Within r2SCAN meta-GGA, YFe4P12 (Im-3) (remark: metallic, and in good metals electrons carry most of the heat) is found to have a B/G of 1.31, a P-wave velocity VP of 8.29 km/s, a speed of sound (transverse waves) of 5.10 km/s, a Debye sound velocity vD of 5.63 km/s, a Debye characteristic temperature of 700 K and a κph,min of 1.8 W m⁻¹ K⁻¹.
Within r2SCAN meta-GGA, TbVB4 (Pbam) is found to have an unscreened plasma frequency of 1.87 eV, a Fermi-surface rms average of vF of 2.80 ×10⁵ m/s, a λ × ρ0 of 43.0 ×10⁻¹⁶ Ω m², a lowest Drude plasma frequency of 1.50 eV, a largest principal plasma frequency of 2.26 eV and a resistivity–mean free path product along the best axis of 33.4 ×10⁻¹⁶ Ω m².
CoNi15Zn4 (P4/mmm) was studied in r2SCAN meta-GGA, where its mean Bader charge on cobalt atoms equals 0.25 e, its mean Bader charge on nickel atoms equals -0.10 e and its mean Bader charge on zinc atoms equals 0.31 e.
TiMoS3 (P21/m) was studied in r2SCAN meta-GGA, where its formation energy per atom equals -1.2 eV/atom.